Simulation summary

When PtSnS4 (P2/m) (-1.5% biaxial strain in the (001) plane) is calculated with PBE+D3(BJ), the min. optical phonon freq. at Γ (imag. as negative) is 101.6 cm⁻¹.
We ran GGA-PBEsol on MgGeN2 (P3m1) (-1.5% uniaxial strain along [0001]) and found that its min. optical phonon freq. at Γ (imag. as negative) is 155.1 cm⁻¹.
We ran SevenNet-l3i5+D3(BJ) (machine-learned potential) on GaLiO2 (P4/mmm) (+1.6% uniaxial strain along [001]) and found that its min. optical phonon freq. at Γ (imag. as negative) is 130.5 cm⁻¹.
When Al2YTiO6 (R32) is calculated with MACE-MPA-0 (machine-learned potential), the min. optical phonon freq. at Γ (imag. as negative) is -225.1 cm⁻¹.
We ran GGA-PBE on ZnMgO2 (P4/mmm) (-0.75% biaxial strain in the (100) plane) and found that its min. optical phonon freq. at Γ (imag. as negative) is 180.3 cm⁻¹ and its direction-averaged optical dielectric constant is 4.277.
We ran PET-OMAD-S (machine-learned potential) on Ga2NAs (P-4m2) (+3.38% shear strain between [100] and [001]) and found that its min. optical phonon freq. at Γ (imag. as negative) is 110.2 cm⁻¹.
We ran r²SCAN on Zn2HgSeTe2 (P3m1) (+4.5% biaxial strain in the (10-10) plane, other dimensions held) and found that its min. optical phonon freq. at Γ (imag. as negative) is 27.40 cm⁻¹.
When Ti2SrBaO6 (Fm-3m) (+3% uniaxial strain along [111], other dimensions held) is calculated with CHGNet 0.3.0 (machine-learned potential), the min. optical phonon freq. at Γ (imag. as negative) is -230.4 cm⁻¹.
When rock-salt BaSe (Fm-3m) (+0.8% biaxial strain in the (001) plane) is calculated with GGA-PBE, the min. optical phonon freq. at Γ (imag. as negative) is 93.70 cm⁻¹.
When Mg3S2Te (P3m1) is calculated with r²SCAN, the min. optical phonon freq. at Γ (imag. as negative) is 49.02 cm⁻¹.
When YCs2AsSe (P-6m2) is calculated with GGA-PBE, the min. optical phonon freq. at Γ (imag. as negative) is -25.10 cm⁻¹.
We ran PET-OMAD-S (machine-learned potential) on InGaP2 (R3m) (on the lattice of InGaAs2) and found that its min. optical phonon freq. at Γ (imag. as negative) is 66.72 cm⁻¹.
When Al3As2Sb (P3m1) (+1% biaxial strain in the (10-10) plane) is calculated with PET-OMat-S (machine-learned potential), the min. optical phonon freq. at Γ (imag. as negative) is 52.14 cm⁻¹.
When LiScN2Br2 (P21/c) is calculated with PET-MAD-S 1.6 (machine-learned potential), the min. optical phonon freq. at Γ (imag. as negative) is -101.8 cm⁻¹.
When SiGe (P2_1/m) (-2% biaxial strain in the (001) plane) is calculated with Tersoff (force field), the min. optical phonon freq. at Γ (imag. as negative) is 126.1 cm⁻¹.
We ran SevenNet-l3i5 (machine-learned potential) on Co5Fe3 (Amm2) and found that its min. optical phonon freq. at Γ (imag. as negative) is 91.08 cm⁻¹.
We ran rigid-ion Morse (force field) on ilmenite-type SnZnO3 (R-3) and found that its min. optical phonon freq. at Γ (imag. as negative) is 128.9 cm⁻¹.
We ran PET-OMat-S (machine-learned potential) on Al2Zr4CN (P-3m1) and found that its min. optical phonon freq. at Γ (imag. as negative) is 66.13 cm⁻¹.
When trigonal Te (P3121) (-3% biaxial strain in the (0001) plane) is calculated with PET-OMat-S+D3(BJ) (machine-learned potential), the min. optical phonon freq. at Γ (imag. as negative) is 73.92 cm⁻¹.
When Pd4GeSi3 (Pm) is calculated with MACE-MPA-0 (machine-learned potential), the min. optical phonon freq. at Γ (imag. as negative) is 78.56 cm⁻¹.
When Mo3WSe8 (P-6m2) (-1% uniaxial strain along [1-100]) is calculated with PBE+D3(BJ), the min. optical phonon freq. at Γ (imag. as negative) is 19.57 cm⁻¹ and the direction-averaged optical dielectric constant is 13.99.
When Mg2SnGeO6 (R3) (at 4 GPa) is calculated with rigid-ion Morse (force field), the min. optical phonon freq. at Γ (imag. as negative) is 185.6 cm⁻¹.
We ran PW91 on rutile SnO2 (-3% biaxial strain in the (001) plane) and found that its min. optical phonon freq. at Γ (imag. as negative) is -36.66 cm⁻¹.
When AlGaP2 (P-4m2) (-2.25% uniaxial strain along [110]) is calculated with GGA-PBE, the min. optical phonon freq. at Γ (imag. as negative) is 120.9 cm⁻¹.
We ran MACE-MPA-0 (machine-learned potential) on In3Sc4YN8 (Pm) and found that its min. optical phonon freq. at Γ (imag. as negative) is 90.30 cm⁻¹.
When NiAs-type TiAs (+1.6% biaxial strain in the (0001) plane) is calculated with r²SCAN, the min. optical phonon freq. at Γ (imag. as negative) is 188.6 cm⁻¹.
When wurtzite MgS (P6_3mc) is calculated with GGA-PBE, the min. optical phonon freq. at Γ (imag. as negative) is 88.94 cm⁻¹.
When ZnCu2Ni (P4/mmm) (-3% uniaxial strain along [001]) is calculated with GGA-PBE, the min. optical phonon freq. at Γ (imag. as negative) is 157.6 cm⁻¹.
We ran GGA-PBEsol on TiNF (F-43m) (on the lattice of HfNF) (remark: doubtful) and found that its min. optical phonon freq. at Γ (imag. as negative) is -141.6 cm⁻¹.
We ran PET-MAD-S 1.6 (machine-learned potential) on Nb3TaSi3Ge (Pm) and found that its min. optical phonon freq. at Γ (imag. as negative) is 105.6 cm⁻¹.
We ran GGA-PBEsol on zinc-blende CdS (+3% uniaxial strain along [001]) and found that its min. optical phonon freq. at Γ (imag. as negative) is 229.3 cm⁻¹.
Experiment gives CrO3 (Ama2) a refractive index of 1.722 (film, at 248 nm). We ran PBE+D3(BJ) on CrO3 (Ama2) (+1.5% uniaxial strain along [001]) and found that its min. optical phonon freq. at Γ (imag. as negative) is 68.95 cm⁻¹, its direction-averaged optical dielectric constant is 4.149 and its orientationally averaged refractive index in the long-wavelength limit is 2.037.